DFT results

Hg₂PdY₃ [P-3m1]; HSE12s; softest optical mode frequency at q = 0 (negative if unstable) 28.69 1/cm
NbW3VC5 [P3m1]; PBEsol; softest optical mode frequency at q = 0 (negative if unstable) 88.88 1/cm; ρab (phonon-limited, 300 K) 32.13 μΩ cm; phonon-induced electrical resistivity in the c direction at 300 K 162.4 μΩ cm; electron-phonon coupling constant λ 0.590; electron MFP at 300 K 4.155 nm